Computed values

Q: What does rev-vdW-DF2 give for BH₂ adsorbed on Rh(111) with an Cl precoverage of 6.0 nm⁻² (A = 1.01 nm²)?
A: The net atoms-in-molecules (AIM) charge of the adsorbate is 0.18 e, the adsorption-induced work function shift Δφ is 0.04 eV and the highest harmonic vibrational frequency of the adsorbate is 2541 1/cm.

Q: What does ωB97M-V//ωB97X-D3(BJ) give for gaseous IrMe (name: methyliridium)?
A: The 2S+1 (ground state) is 3.

Q: What does scalar-relativistic r2SCAN give for an isolated pair of neutral C and Fe atoms (lowest electronic state found)?
A: The highest occupied one-electron energy level at an internuclear separation of 1.4 Å is -4.94 eV.

Q: What does LAK on r2SCAN geometries give for the metal atom (of those within 4 Å) whose 1s level changes most at interstitial H (charge +1) in amorphous In-Ga-Zn-O (In:Ga:Zn = 1:1:2) (remark: such values missed their lab check, which had only other elements; a learned potential made the glass; some sites include a lasting rearrangement of the glass)?
A: The mean magnitude of the ¹¹⁵In quadrupolar coupling constant C_Q over 4 sites where that atom is In is 174 MHz, the min abs(C_Q) for ¹¹⁵In over 4 sites where that atom is In is 111 MHz, the largest ¹¹⁵In NMR quadrupolar coupling magnitude C_Q among 4 sites where the atom in question is indium is 227 MHz and the spread (1 s.d.) in the absolute value of the nuclear quadrupole coupling constant C_Q of ¹¹⁵In among 4 sites where the atom is indium is 59 MHz.

Task: estimate the B2GP-PLYP-D3(BJ)//ωB97X-D3(BJ) result for the electron-attachment-induced fragmentation of vapor-phase MoO(NH₂)₂ into Mo(NH₂)₂⁻ and neutral O (remark: not checked against measurements; a ground state's spin is unsure; spin-contaminated).
Answer: 0 K thermochemical limit for the reaction 6.40 eV

Q: What does DFT (r2SCAN) give for C on Al's site next to interstitial O in α-Al2O3 (R-3c) (charge +2, C1 symmetry, atom: the defect's C, with 4 O as neighbours)?
A: The Einstein wavenumber ν̃_E in the stiffest direction with the remaining atoms held fixed is 1028 1/cm, the Einstein wavenumber along the intermediate principal axis (all other atoms fixed) is 962 1/cm and the ν̃_E (softest axis, all other atoms fixed) is 905 1/cm.

Q: What does RPBE//rev-vdW-DF2 give for P2 on Al/Ni-terminated NiAl(110) (remark: the same calculation in rev-vdW-DF2 missed its lab check; some starts fell apart, so it may be short-lived)?
A: The ΔE_form (ref. PH₃(g) and H₂(g)) is -0.90 eV.

Task: estimate the transition-state theory on ωB97M(2)//PBE0-D3(BJ) result for the gas-phase reaction BiH2(iPr) → BiH + C3H8 (remark: not checked against measurements; the products need a change of spin).
Answer: log10 of the high-pressure-limit rate constant in s⁻¹ at 200 °C -2.8, log10 of the high-pressure-limit rate constant in s⁻¹ at 300 °C 0.0 and log10 of the high-pressure-limit rate constant in s⁻¹ at 400 °C 2.0